Formula; Space group; Case; Functional; Remark; Result
amorphous InZnO_x (In/Zn = 1/1); -; "O atom (bonded to 3 In and 1 Zn; 2.69 Å from the defect) at an O vacancy (charge 0; the missing O was bonded to 2 In and 2 Zn; nearest metals In at 1.7 Å, In at 2.0 Å, Zn at 2.1 Å, Zn at 2.5 Å and In at 3.6 Å)"; LAK on r2SCAN geometries; "such values missed their lab check; a learned potential made the glass"; ¹⁷O quadrupolar coupling constant C_Q -1.65 MHz
4H-silicon carbide; -; arsenic–vacancy complex (As_{Si}–V_{Si}), on the hexagonal site of Si and the quasi-cubic site of Si, net spin 3 μB at charge 0 and 2 μB at charge -1, in a metastable form at charge -1; r²SCAN; "the same atoms are lower as another defect; the spin is unsure; from an extrapolated curve; such barriers missed their lab check, and real ones can be far lower"; classical barrier to electron trapping by the defect in charge state 0, from configuration-coordinate curves 0.89 eV
alpha-cristobalite SiO2 (101) surface, single silanol coverage 4.9 /nm²; -; "reaction O-TaCl4* + AlEt3 → O-TaEtCl3* + AlEt2Cl (ligand swap with a co-reactant; following O-H* + TaCl5 → O-TaCl4* + HCl; the grafted Ta is bonded to one O and one OH of the surface), 1.63 nm² cell"; RPBE//r2SCAN+rVV10; "not checked against measurements; a lower path may exist"; "E_a (relative to the adsorbed state) 0.06 eV; energy of the transition state above the separated reactants 0.18 eV; reverse reaction barrier relative to the adsorbed product state 0.65 eV; maximum uphill energy along the full pathway through desorption, from any state to any later one 0.18 eV"
uncovered (0001) surface of the hexagonal phase of La2O3; -; ordered monolayer of the phosphonic acid C8H19O3P (R-PO(OH)2 → RPO3H* + H*, R = octyl, H* on a surface anion); BEEF-vdW on rev-vdW-DF2 geometries; "this kind of calculation missed its lab check; at one density or more, protons moved, so the layer isn't quite the equation's product; at one density or more, includes a rearrangement of the surface"; surface density that minimises the energy per adsorbed molecule (2.99, 3.74 and 4.99 compared) 3.74 molecules/nm²
otherwise H-covered Si(110); -; band of the bend of SiH bonded to three Si (8 modes per cell) at the reacting site after the step GaCl3(g) → GaCl2* + Cl* (at two bonded surface atoms (bare Si and bare Si)), 1.3 nm² cell; r2SCAN+rVV10; the product may have lower forms; "lower end of the band's harmonic frequency range 604 1/cm; position of the band's highest-lying mode in the harmonic approximation 652 1/cm"
B1 magnesium oxide; -; nitrogen–vacancy complex (N_{O}–V_{O}), charge +2, spin 1/2, about C2 symmetry, nucleus: Mg with 5 O at 2.08 to 2.13 Å and 1 N at 2.22 Å, 2.22 Å from the atom with the most spin, mean of 2 alike; HSE06; the isotropic part lacks core polarization; "²⁵Mg Fermi contact term a_iso 2.55 MHz; anisotropic ²⁵Mg hyperfine coupling constant b (A∥ = a + 2b) -0.18 MHz"
amorphous InGaZnO4 (cooled at 270 K/ps); -; "Ga atom (with a share of the trapped electrons; neighbours O at 1.85 and 1.87 Å; H at 1.68 Å; nearest metal In at 2.62 Å; 1.59 Å from the defect) at an O vacancy with one H 2.7 Å away (charge -1; as H on metal; the missing O was bonded to 1 In, 1 Ga and 1 Zn; the metals nearest to the vacant site are In at 1.3 Å, Ga at 1.6 Å, Zn at 2.7 Å, In at 3.1 Å and Ga at 3.4 Å)"; LAK ΔSCF on r2SCAN geometries; "not checked against measurements; a learned potential made the glass; metals trap two of the electrons, and in HSE06 such forms are almost never as stable as charge +1; without the cell's charged background, about 0.2 eV higher per unit of positive charge"; core-electron binding energy shift ΔCEBE of Ga 2p from the Ga mean in the defect-free film -0.31 eV
reaction Rh(Me-amd)(CO)2* → Rh(Me-amd)(CO)* + CO* on Rh(111) precovered with 10.2 H per nm²; -; 1.57 nm² cell, Me-amd: N,N'-dimethylacetamidinate; r2SCAN+rVV10//rev-vdW-DF2; "the same calculation in rev-vdW-DF2 missed its lab check on clean surfaces' barriers; a ligand is bound by another atom than usual; the slab's lower magnetic state isn't used"; energy barrier for the surface reaction from the adsorbed initial state 0.20 eV
rutile titanium dioxide; -; ruthenium dopant on a titanium site, charge +3, spin 1/2, about Cs symmetry; DD-PBE0 on HSE06 geometries; -; "total oxygen spin population 0.27 electrons; total ruthenium spin population 0.68 electrons; total titanium spin population 0.05 electrons"
an extra V atom in amorphous Ru80P20; -; relaxed from the largest voids, mean over sites; RPBE on r2SCAN geometries; "the same calculation in r2SCAN missed its lab check; a learned potential made the glass; single hops understate the barrier to diffusion"; lowest barrier for a single hop 1.01 eV
Au; Fm-3m; In on Au's site at the coherent twin boundary on (111), relative to its site in the bulk; RPBE on rescaled r2SCAN geometries (VASP); not checked against measurements; "segregation energy in a hexagonally stacked layer 0.0 Å from the fault centre -0.035 eV; site energy at 2.4 Å from the fault center (cubic stacking) -0.022 eV"
one V atom on free-standing monolayer 1T-PtS2 with one S vacancy in the upper face; -; where it lands from above; r2SCAN+rVV10; -; "QTAIM charge of V 1.27 e; site-projected moment of V (Hirshfeld scheme) 1.38 Bohr magnetons; M_tot 1 Bohr magnetons; shortest V-Pt distance 2.37 angstrom"
Mo_W defect in freestanding single-layer 2H-WSe2 at −2% biaxial strain; -; -; HSE06; -; "stable defect charge q (E_F = midgap) 0.00 e; only thermodynamically stable charge state 0.00 e"
sinoite (disilicon dinitride oxide); -; nickel dopant on a silicon site, charge +1, spin 5/2, about C1 symmetry, nucleus: Si with 1 O at 1.61 Å and 3 N at 1.71 to 1.76 Å, 3.12 Å from the atom with the most spin; PBEsol on HSE06 geometries; -; integrated spin magnetization in the atom's Voronoi volume 0.012 electrons
wurtzite gallium nitride; P6_3mc; boron–iron complex (B_{Ga}–Fe_{Ga}), charge +1, spin 3, about C1 symmetry, nucleus: Ga with 4 N at 1.93 to 1.94 Å, 4.49 Å from the atom with the most spin; PBEsol on HSE06 geometries; "a state with opposed spins is lower; not HSE06's ground state; the isotropic part lacks core polarization"; "A_iso(⁶⁹Ga) -13.3 MHz; anisotropic part (A∥ − a_iso)/2 of the ⁶⁹Ga hyperfine interaction 0.41 MHz"
baddeleyite-type hafnium oxide; -; silicon–silicon complex (Si_{Hf}–Si_{Hf}), in its lowest form at each charge; HSE06; not checked against measurements; "E(+/0) - E_VBM 0.90 eV; ∂(ε(+1/0) − E_VBM)/∂P -7 meV/GPa; pressure derivative of the (+1/0) level depth below the conduction-band minimum 8 meV/GPa"
surface reaction CH3CH(CH3)CH3_ads → CH3C(CH3)CH3_ads + H_ads on RuAl(110), Al/Ru termination; -; -; optB88-vdW//rev-vdW-DF2; not checked against measurements; reaction energy at infinite separation of the adsorbed species 0.41 eV
gaseous BMe2(OCH2CF3); -; name: dimethyl(2,2,2-trifluoroethoxy)borane; G0W0@ωB97X-D3(BJ)//ωB97X-D3(BJ); -; "binding energy of occupied level 7, counted from the highest, with levels of like energy grouped 14.5 eV; binding energy of occupied level 8, counted from the highest, with levels of like energy grouped 15.2 eV; binding energy of occupied level 9, counted from the highest, with levels of like energy grouped 15.2 eV; binding energy of occupied level 10, counted from the highest, with levels of like energy grouped 15.3 eV; binding energy of occupied level 11, counted from the highest, with levels of like energy grouped 15.6 eV; binding energy of occupied level 12, counted from the highest, with levels of like energy grouped 15.8 eV"
cubic trimolybdenum silicide (Mo3Si); Pm-3n; interstitial vanadium diffusion; optB86b-vdW on r2SCAN geometries; not checked against measurements; "barrier to long-range 3D migration 0.71 eV; formation energy of the highest transition state for V migration, referenced to bulk V 6.64 eV"
amorphous InGaO_x (In/Ga = 3/1); -; O atom (bonded to 2 In and 2 Ga at 1.94 to 2.36 Å), defect-free, quenched sample 8; HSE06 on r2SCAN geometries; "such values missed their lab check; a learned potential made the glass"; ¹⁷O quadrupolar coupling constant C_Q -4.23 MHz
first intermediate in the aqueous cleavage of the Si-C bond of SiF3-CH2OH (a cluster model of a low-k film, as made or after a plasma) by HF2⁻; -; "3 further explicit waters, etchant at 1 mol/L, associative path; at this point: adduct"; ωB97M-V/SMD//B3LYP-D4; -; "Si–C(leaving group) Wiberg bond index 0.75; intrinsic atomic orbital (IAO) charge on the Si center 1.94 e; intrinsic atomic orbital (IAO) charge of the departing carbon -0.49 e"
gallium arsenide (GaAs); F-43m; ordered alloy with N substituting for 1 of 8 As atoms, neutral Ga8As7N cell of symmetry F-43m, in tension along [111], other stresses relaxed; r²SCAN; the structure may change to another form before the highest stress; "transverse strain along [1-10] at 6.6% tensile strain -0.7 %; transverse strain along [1-10] at 9.1% tensile strain -0.9 %; transverse strain along [1-10] at 11.6% tensile strain -1.1 %; transverse strain along [1-10] at 14.1% tensile strain -1.2 %; transverse strain along [1-10] at 16.6% tensile strain -1.4 %; transverse strain along [1-10] at 19.1% tensile strain -1.4 %"
zircon-type hafnium silicate; -; manganese interstitial; r²SCAN; a lower state may be missing; "number of unpaired electrons per defect of charge +4 3; number of unpaired electrons per defect of charge +3 4; number of unpaired electrons per defect of charge +2 5; number of unpaired electrons per defect of charge +1 4; number of unpaired electrons per defect of charge 0 3; number of unpaired electrons per defect of charge -1 2"
cubic Y2O3; Ia-3; Ca on Y's site next to N on O's site, in its lowest form at each charge; DD-r2SCAN; "the supercell may bias an open shell's anisotropy; not checked against measurements"; "lower bound over defect orientations of the formation energy change per unit tensile biaxial strain in the (001) plane, charge +1, Fermi level at VBM -103 meV/%; (dE_f/dε_∥)_max over orientations, (001) biaxial strain, tension positive, q = +1, E_F = E_VBM 76 meV/%; strain sensitivity of the defect formation energy under [110] uniaxial tensile stress, signed minimum over orientations (q = +1, Fermi level at VBM) -50 meV/%; upper limit over orientations of the formation energy vs. tensile strain slope, uniaxial stress along [110], charge +1, Fermi energy at the valence band edge 75 meV/%"
NO on Ru(0001) with 9.8 preadsorbed O atoms per nm²; -; 1.02 nm² cell; rev-vdW-DF2; -; "shortest N–Ru bond length between adsorbate and surface 1.76 angstrom; intramolecular N–O bond length of the adsorbed species 1.16 angstrom"
near-interface H_i at the InP(001)/pseudomorphic In0.5Ga0.5As interface; -; 8.9 Å into the In0.5Ga0.5As from interface 1, bonded to 1 As at charge +1, bonded to 1 Ga at charge -1; HSE06; "one site in one model; this method missed its lab check"; isotropic hyperfine coupling constant A_iso of the 75As nucleus with the most spin density, charge state 0 404.7 MHz
amorphous multicomponent oxide with In, Ga and Zn cations in a mole ratio of 1:3:2; -; "Zn atom (neighbours O at 1.90, 1.95, 2.00 and 2.03 Å; nearest metal Zn at 2.88 Å; 3.94 Å from the defect) at interstitial H (charge +1; as a hydroxyl; nearest metals Zn at 2.3 Å, Ga at 2.3 Å, Zn at 2.8 Å, Ga at 2.9 Å and Ga at 3.0 Å)"; r²SCAN; "not checked against measurements; a learned potential made the glass; includes a lasting rearrangement of the glass; without the cell's charged background, about 0.2 eV higher per unit of positive charge; with the core hole its sign may differ"; "initial-state ΔBE(Zn 1s) vs. the Zn mean in the defect-free film 0.37 eV; initial-state zinc 1s core-electron binding energy minus that of the same atom without the defect 0.33 eV"
adsorbate-free amorphous Al2O3; -; one impact of a neutral 5 eV H atom, incident along the normal, on a line that passes 0.79 Å from O 0.6 Å below the top and 0.88 Å from Al 1.2 Å below the top, slab at 0 K, at the moment of the greatest force on the projectile; PBEsol on r2SCAN geometries; "not checked against measurements; one trajectory, not a mean; a learned potential made the glass"; potential energy V (zero for the slab at rest with the projectile far away) 3.97 eV
zinc-blende aluminum phosphide; F-43m; boron dopant on a phosphorus site, neutral, 2 unpaired electrons, 1e20 defects/cm³; HSE06 (partly with r2SCAN force constants) + T-matrix and Boltzmann transport; "the same calculation in r2SCAN missed its lab check; leaves out scattering by the defect's spin or reorientation; rough, as its electronic state depends on the k-points; rough, as an atom is too loosely held to be harmonic"; "LTC at room temperature with a 20 nm boundary MFP 10.8 W/m-K; LTC at room temperature with a 100 nm boundary MFP 20.3 W/m-K; LTC at room temperature with a 1000 nm boundary MFP 28.6 W/m-K"
tetragonal (P42/nmc) Hf0.5Zr0.5O2 with S on 1.56% of the anion sites; -; stress-free, one quasi-random Hf16Zr16O63S cell; PBEsol; "the same calculation in r2SCAN+rVV10 missed its lab check; the tetragonal cell has distorted in this method"; energy difference from the polar Pca2_1 phase, E − E(Pca2_1) 54.2 meV per formula unit
an extra Co atom in phosphosilicate glass with one P to eight Si; -; charge +1, mean over cells' lowest sites; r²SCAN; "this method missed its lab check; the glass is a bond-switching model"; NN distance around Co 1.96 angstrom
extra carbon atom in an interstitial position near the Al2O3/SiC(0001) boundary (4H polytype); -; 1.1 Å into the amorphous Al2O3 from interface 1, the Si face, (0001), of 4H-SiC against Al2O3, bonded to 1 Al + 2 O at charge +2, bonded to 3 Al + 1 O at charge -2; HISS; "one site in one model; includes a wider rearrangement of the stack; the defect moves or rebonds away from this site; not converged with the cell's size; its depth differs with its charge; the same calculation in HSE06 missed its lab check"; effective correlation energy U_eff at charge state -1 -0.83 eV